Simulation summary

1. WZrHfC (No. 187): r2SCAN electronic DOS in a window of about ±0.2 eV centered on the Fermi energy 0.799 states/eV per atom
2. Al2In2As2SbP (No. 1), ordering with P1 symmetry, 67% of pairs unlike: LAK CBM effective mass 0.11 m_0